{"compound": "ZnIn2P4S12", "space_group": "No. 13", "method": "the study of doping limits (r2SCAN+rVV10, against HSE06's band edges)", "upper limit of the Fermi level under n-type doping, measured down from the CBM [eV]": 1.04}
{"compound": "ReNd2O5", "space_group": "No. 87", "method": "the study of doping limits (r2SCAN, against HSE06's band edges)", "upper limit of the Fermi level under n-type doping, measured down from the CBM [eV]": -0.67, "p-type pinning energy relative to the VBM [eV]": 0.37}
{"compound": "PtSiS", "space_group": "No. 198", "method": "the study of doping limits (r2SCAN+rVV10, against HSE06's band edges)", "upper limit of the Fermi level under n-type doping, measured down from the CBM [eV]": -0.43}
{"compound": "arsenic triselenide (As2Se3)", "space_group": "No. 12", "method": "the study of doping limits (r2SCAN+rVV10, against HSE06's band edges)", "upper limit of the Fermi level under n-type doping, measured down from the CBM [eV]": 0.29, "p-type pinning energy relative to the VBM [eV]": -0.17}
{"compound": "potassium bismuthate (KBiO3)", "space_group": "No. 148", "method": "the study of doping limits (r2SCAN+rVV10, against HSE06's band edges)", "upper limit of the Fermi level under n-type doping, measured down from the CBM [eV]": -1.39}
{"compound": "Y4Si2O7S3", "space_group": "I41/amd", "method": "the study of doping limits (r2SCAN, against HSE06's band edges)", "upper limit of the Fermi level under n-type doping, measured down from the CBM [eV]": 0.77, "p-type pinning energy relative to the VBM [eV]": 0.73}
{"compound": "Hg2SiTe4", "space_group": "No. 82", "method": "the study of doping limits (r2SCAN+rVV10, against HSE06's band edges)", "upper limit of the Fermi level under n-type doping, measured down from the CBM [eV]": 0.13, "p-type pinning energy relative to the VBM [eV]": 0.07}
{"compound": "Cd2OSe", "space_group": "No. 122", "method": "the study of doping limits (r2SCAN, against HSE06's band edges)", "upper limit of the Fermi level under n-type doping, measured down from the CBM [eV]": -1.77, "p-type pinning energy relative to the VBM [eV]": 0.23, "lower of the two doping limits, each measured into the gap from its band edge [eV]": -1.77}
{"compound": "CuBTe2", "space_group": "Pna21", "method": "the study of doping limits (r2SCAN, against HSE06's band edges)", "upper limit of the Fermi level under n-type doping, measured down from the CBM [eV]": 1.38, "p-type pinning energy relative to the VBM [eV]": -1.23}
{"compound": "CdAsP", "space_group": "No. 24", "method": "the study of doping limits (r2SCAN, against HSE06's band edges)", "upper limit of the Fermi level under n-type doping, measured down from the CBM [eV]": -0.38, "p-type pinning energy relative to the VBM [eV]": 0.00}
{"compound": "W3Te4Se2", "space_group": "No. 15", "method": "the study of doping limits (r2SCAN+rVV10, against HSE06's band edges)", "upper limit of the Fermi level under n-type doping, measured down from the CBM [eV]": -0.82}
{"compound": "Hg2ZnSe3", "space_group": "Cc", "method": "the study of doping limits (r2SCAN+rVV10, against HSE06's band edges)", "upper limit of the Fermi level under n-type doping, measured down from the CBM [eV]": -0.61, "p-type pinning energy relative to the VBM [eV]": -0.15, "lower of the two doping limits, each measured into the gap from its band edge [eV]": -0.61}
{"compound": "Ga16Sr8S31", "space_group": "No. 1", "method": "the study of doping limits (r2SCAN, against HSE06's band edges)", "upper limit of the Fermi level under n-type doping, measured down from the CBM [eV]": 0.89, "p-type pinning energy relative to the VBM [eV]": 0.47, "larger of the doping-limit offsets E_C − E_lim(n) and E_lim(p) − E_V [eV]": 0.89}
{"compound": "Ga2Zn2O5", "space_group": "No. 160", "method": "the study of doping limits (r2SCAN, against HSE06's band edges)", "upper limit of the Fermi level under n-type doping, measured down from the CBM [eV]": 0.03, "p-type pinning energy relative to the VBM [eV]": 1.95}
{"compound": "NdTlP2S7", "space_group": "No. 14", "method": "the study of doping limits (r2SCAN+rVV10, against HSE06's band edges)", "upper limit of the Fermi level under n-type doping, measured down from the CBM [eV]": 1.32, "p-type pinning energy relative to the VBM [eV]": 0.00, "larger of the doping-limit offsets E_C − E_lim(n) and E_lim(p) − E_V [eV]": 1.32}
{"compound": "β-silver molybdate", "method": "the study of doping limits (r2SCAN, against HSE06's band edges)", "upper limit of the Fermi level under n-type doping, measured down from the CBM [eV]": 1.63}
{"compound": "AgY4Na3Se4S4", "space_group": "No. 12", "method": "the study of doping limits (r2SCAN, against HSE06's band edges)", "upper limit of the Fermi level under n-type doping, measured down from the CBM [eV]": 1.38}
{"compound": "InN", "space_group": "P42/mnm", "method": "the study of doping limits (r2SCAN+rVV10, against HSE06's band edges)", "upper limit of the Fermi level under n-type doping, measured down from the CBM [eV]": -2.72, "p-type pinning energy relative to the VBM [eV]": 0.21}
{"compound": "GeSi9", "space_group": "No. 82", "method": "the study of doping limits (r2SCAN, against HSE06's band edges)", "upper limit of the Fermi level under n-type doping, measured down from the CBM [eV]": -1.32, "p-type pinning energy relative to the VBM [eV]": -1.41}
{"compound": "beta-GaS", "space_group": "P63/mmc", "method": "the study of doping limits (r2SCAN+rVV10, against HSE06's band edges)", "upper limit of the Fermi level under n-type doping, measured down from the CBM [eV]": -0.31, "p-type pinning energy relative to the VBM [eV]": -0.45}
{"compound": "ZnIn2GeN4", "space_group": "I-4", "method": "the study of doping limits (r2SCAN, against HSE06's band edges)", "upper limit of the Fermi level under n-type doping, measured down from the CBM [eV]": -1.33, "p-type pinning energy relative to the VBM [eV]": 1.24}
{"compound": "GaMg2NaTe4", "space_group": "No. 7", "method": "the study of doping limits (r2SCAN+rVV10, against HSE06's band edges)", "upper limit of the Fermi level under n-type doping, measured down from the CBM [eV]": 0.84, "p-type pinning energy relative to the VBM [eV]": 0.97, "lower of the two doping limits, each measured into the gap from its band edge [eV]": 0.84}
{"compound": "Sn3GeO8", "space_group": "Immm", "method": "the study of doping limits (r2SCAN, against HSE06's band edges)", "upper limit of the Fermi level under n-type doping, measured down from the CBM [eV]": -2.13}
{"compound": "In7As5Te3", "space_group": "No. 156", "method": "the study of doping limits (r2SCAN+rVV10, against HSE06's band edges)", "upper limit of the Fermi level under n-type doping, measured down from the CBM [eV]": -0.28, "p-type pinning energy relative to the VBM [eV]": 0.99}